Calculated properties

the gas-phase dissociative electron attachment e⁻ + TaOCl2 → TaCl2⁻ + O; CCSD(T)//ωB97X-D3(BJ) (remark: not checked against measurements; a ground state's spin is unsure); thermochemical threshold Eth(0 K): 6.52 eV
acac ligand detachment from Rh(acac)3* to give Rh(acac)2* + acac* on Rh(111) with O preadsorbed at 5.1 × 10¹⁴ atoms/cm², 1.57 nm² cell, acac: acetylacetonate; RPBE//rev-vdW-DF2 (remark: any barrier to entering the layer is left out; DFT didn't follow the whole path); transition-state energy relative to the gas-phase reactant: 3.72 eV
the aqueous cleavage of the Y-O bond of YCl2(H2O)-OY(OH)2(H2O) (a cluster model of Y2O3) by OH⁻, 3 further explicit waters, etchant at 1 mol/L, hydrolysis; ωB97M-V/C-PCM//B3LYP-D4 (remark: this method missed its lab check; in ωB97M-V/SMD it lies below a neighboring minimum, so is no barrier from that side; includes the metal's uptake of water; the metal may hold too few waters; forms with a further bridge, which can be much lower, were left out); Gibbs free energy of activation for Y–O bond cleavage at 25 °C relative to the separated reactants: -82.7 kJ/mol
amorphous In-Ga oxide (In:Ga = 1:1), In atom (bonded to 6 O at 2.03 to 2.36 Å), defect-free, quenched sample 2; r²SCAN with semicore states (remark: such values missed their lab check, which had only other elements; a learned potential made the glass; the sign means little, as η is near 1); ¹¹⁵In C_Q: -271 MHz